Within PBEsol, tetragonal Ni2NpSi2 (space group I4/mmm, No. 139) ((110) plane strained biaxially by +0.75%) (remark: doubtful) is found to have a c of 9.690 angstrom, a ρ_calc of 9.408 g/cm^3 and a min. Si–1NN distance of 2.290 angstrom. In the lab, unstrained Ni2NpSi2 (ThCr2Si2 type, I4/mmm) shows a = 3.935, c = 9.466 Å.